When orthorhombic RePOCl8 (space group Pnma, No. 62) is calculated with r²SCAN+rVV10, the electrons per atom (filled shells, Re 5d) is 4.8, the band centre from the valence band top (filled shells, Re 5d) is -3.84 eV, the electrons per atom (filled shells, P 3p) is 1.4, the band centre from the valence band top (filled shells, P 3p) is -7.19 eV, the electrons per atom (filled shells, O 2p) is 4.9 and the band centre from the valence band top (filled shells, O 2p) is -5.12 eV.
When orthorhombic ordered NaMg0.5Zn0.5Sb (space group Ibam, No. 72) is calculated with r²SCAN+rVV10, the electrons per atom (filled shells, Zn 3d) is 10, the band centre from the valence band top (filled shells, Zn 3d) is -7.32 eV, the electrons per atom (filled shells, Sb 5s) is 1.8, the band centre from the valence band top (filled shells, Sb 5s) is -9.05 eV, the electrons per atom (filled shells, Sb 5p) is 4.7 and the band centre from the valence band top (filled shells, Sb 5p) is -2.12 eV.
When tetragonal Ta2Ru5ZnB2 (space group P4/mbm, No. 127) is calculated with r2SCAN, the electrons per atom (filled shells, B 2p) is 2.5 and the band centre from the Fermi level (filled shells, B 2p) is -4.49 eV.
We ran r2SCAN on rhombohedral Cs2Pa3NpO12 (space group R-3m, No. 166) and found that its electrons per atom (filled shells, Np 6d) is 1.7, its band centre from the valence band top (filled shells, Np 6d) is -3.41 eV, its electrons per atom (filled shells, Np 5f) is 3.5, its band centre from the valence band top (filled shells, Np 5f) is -2.24 eV, its electrons per atom (filled shells, O 2p) is 4.6 and its band centre from the valence band top (filled shells, O 2p) is -1.95 eV.
We ran r2SCAN on rhombohedral Cs2ScTe3O12 (space group R-3m, No. 166) and found that its electrons per atom (filled shells, Cs 5p) is 6.0, its band centre from the Fermi level (filled shells, Cs 5p) is -5.67 eV, its electrons per atom (filled shells, Sc 3d) is 1.2, its band centre from the Fermi level (filled shells, Sc 3d) is -2.54 eV, its electrons per atom (filled shells, Te 5s) is 0.6 and its band centre from the Fermi level (filled shells, Te 5s) is -9.57 eV.
We ran r2SCAN on trigonal AgScSe2 (space group P-3m1, No. 164) and found that its electrons per atom (filled shells, Ag 4d) is 9.9, its band centre from the valence band top (filled shells, Ag 4d) is -3.58 eV, its electrons per atom (filled shells, Sc 3d) is 1.7, its electrons per atom (filled shells, Se 4p) is 4.8 and its band centre from the valence band top (filled shells, Se 4p) is -2.92 eV.
When tetragonal SiS2 (space group I-42d) is calculated with r2SCAN, the electrons per atom (filled shells, Si 3p) is 2.2, the electrons per atom (filled shells, S 3p) is 4.6 and the band centre from the valence band top (filled shells, S 3p) is -2.20 eV.
We ran r²SCAN+rVV10 on GePO3F (space group P21/c) and found that its electrons per atom (filled shells, O 2p) is 5.0, its band centre from the valence band top (filled shells, O 2p) is -3.94 eV, its electrons per atom (filled shells, F 2p) is 5.5 and its band centre from the valence band top (filled shells, F 2p) is -5.92 eV.
When cubic Fr2NaCeBr6 (space group Fm-3m, No. 225) is calculated with r²SCAN+U, the electrons per atom (filled shells, Ce 5d) is 1.7, the electrons per atom (filled shells, Ce 4f) is 1.2, the band centre from the valence band top (filled shells, Ce 4f) is -0.17 eV, the electrons per atom (filled shells, Br 4p) is 5.6 and the band centre from the valence band top (filled shells, Br 4p) is -2.34 eV.
We ran r2SCAN on monoclinic Cr3RhAs4 (space group P2/m, No. 10) and found that its electrons per atom (filled shells, Cr 3d) is 4.9, its band centre from the Fermi level (filled shells, Cr 3d) is -2.41 eV, its electrons per atom (filled shells, Rh 4d) is 8.3, its band centre from the Fermi level (filled shells, Rh 4d) is -3.11 eV, its electrons per atom (filled shells, As 4s) is 1.6 and its band centre from the Fermi level (filled shells, As 4s) is -11.54 eV.
We ran r2SCAN on tetragonal SrMgZn (space group P4/nmm, No. 129) and found that its electrons per atom (filled shells, Zn 3d) is 10 and its band centre from the Fermi level (filled shells, Zn 3d) is -7.20 eV.
When CaZnSnO4 (space group Imma) is calculated with r2SCAN, the electrons per atom (filled shells, O 2p) is 5.2 and the band centre from the valence band top (filled shells, O 2p) is -2.47 eV.
We ran r²SCAN+U+rVV10 on monoclinic CsKVBr6 (space group Cm, No. 8) and found that its electrons per atom (filled shells, Br 4p) is 5.5 and its band centre from the valence band top (filled shells, Br 4p) is -1.69 eV.
When K2UGeO6 (space group P42/m) is calculated with r2SCAN, the electrons per atom (filled shells, K 3p) is 6.0, the band centre from the valence band top (filled shells, K 3p) is -11.45 eV, the electrons per atom (filled shells, U 6d) is 1.7, the band centre from the valence band top (filled shells, U 6d) is -3.09 eV, the electrons per atom (filled shells, U 5f) is 2.5 and the band centre from the valence band top (filled shells, U 5f) is -1.70 eV.
When orthorhombic Ba6Au2P (space group Pnnm, No. 58) is calculated with r2SCAN, the electrons per atom (filled shells, Ba 5p) is 6.0, the band centre from the Fermi level (filled shells, Ba 5p) is -14.50 eV, the electrons per atom (filled shells, Au 5d) is 9.9, the band centre from the Fermi level (filled shells, Au 5d) is -4.75 eV, the electrons per atom (filled shells, P 3p) is 5.1 and the band centre from the Fermi level (filled shells, P 3p) is -2.03 eV.
We ran r2SCAN on Ca2Pt4Ga3As (space group P-4m2) and found that its electrons per atom (filled shells, As 4s) is 1.6, its band centre from the Fermi level (filled shells, As 4s) is -11.70 eV, its electrons per atom (filled shells, As 4p) is 3.7 and its band centre from the Fermi level (filled shells, As 4p) is -4.37 eV.
We ran r2SCAN on monoclinic BaAu2Al2 (space group C2/c, No. 15) and found that its electrons per atom (filled shells, Ba 5p) is 6.0, its band centre from the Fermi level (filled shells, Ba 5p) is -14.03 eV, its electrons per atom (filled shells, Au 5d) is 9.6, its band centre from the Fermi level (filled shells, Au 5d) is -5.27 eV, its electrons per atom (filled shells, Al 3p) is 2.6 and its band centre from the Fermi level (filled shells, Al 3p) is -3.03 eV.
We ran r2SCAN on tetragonal CaLa2Rh4As3 (space group P-4m2, No. 115) and found that its electrons per atom (filled shells, La 5d) is 2.1, its band centre from the Fermi level (filled shells, La 5d) is -2.79 eV, its electrons per atom (filled shells, La 4f) is 0.2, its band centre from the Fermi level (filled shells, La 4f) is -1.84 eV, its electrons per atom (filled shells, Rh 4d) is 8.3 and its band centre from the Fermi level (filled shells, Rh 4d) is -2.66 eV.
We ran r2SCAN on hexagonal YIr6Ge3Si (space group P-6m2, No. 187) and found that its electrons per atom (filled shells, Y 4d) is 2.1, its band centre from the Fermi level (filled shells, Y 4d) is -3.28 eV, its electrons per atom (filled shells, Ir 5d) is 8.1, its band centre from the Fermi level (filled shells, Ir 5d) is -3.37 eV, its electrons per atom (filled shells, Ge 4s) is 1.3 and its band centre from the Fermi level (filled shells, Ge 4s) is -9.94 eV.
When monoclinic Mn2V3O8 (space group C2/m, No. 12) is calculated with r²SCAN+U, the electrons per atom (filled shells, Mn 3d) is 5.1, the band centre from the valence band top (filled shells, Mn 3d) is -2.76 eV, the electrons per atom (filled shells, V 3d) is 2.9, the band centre from the valence band top (filled shells, V 3d) is -3.69 eV, the electrons per atom (filled shells, O 2p) is 5.0 and the band centre from the valence band top (filled shells, O 2p) is -4.13 eV.
When monoclinic MgV2Rh3Sb3 (space group Cc, No. 9) is calculated with r2SCAN, the electrons per atom (filled shells, V 3d) is 3.8, the band centre from the valence band top (filled shells, V 3d) is -1.61 eV, the electrons per atom (filled shells, Rh 4d) is 8.5, the band centre from the valence band top (filled shells, Rh 4d) is -3.02 eV, the electrons per atom (filled shells, Sb 5s) is 1.6 and the band centre from the valence band top (filled shells, Sb 5s) is -10.01 eV.
When monoclinic Tl5YTe4 (space group C2/m, No. 12) is calculated with r²SCAN+rVV10, the electrons per atom (filled shells, Tl 6s) is 1.8, the band centre from the valence band top (filled shells, Tl 6s) is -5.34 eV, the electrons per atom (filled shells, Tl 6p) is 1.2, the electrons per atom (filled shells, Y 4d) is 1.8, the electrons per atom (filled shells, Te 5s) is 1.7 and the band centre from the valence band top (filled shells, Te 5s) is -10.73 eV.
When tetragonal Ba2ZnBi5 (space group I4mm, No. 107) is calculated with r²SCAN+rVV10, the electrons per atom (filled shells, Bi 6p) is 3.7 and the band centre from the Fermi level (filled shells, Bi 6p) is -2.24 eV.
We ran r2SCAN on orthorhombic Ag2PdO2 (space group Immm, No. 71) and found that its electrons per atom (filled shells, Ag 4d) is 9.8, its band centre from the valence band top (filled shells, Ag 4d) is -3.38 eV, its electrons per atom (filled shells, Pd 4d) is 8.5, its band centre from the valence band top (filled shells, Pd 4d) is -3.00 eV, its electrons per atom (filled shells, O 2p) is 5.0 and its band centre from the valence band top (filled shells, O 2p) is -4.31 eV.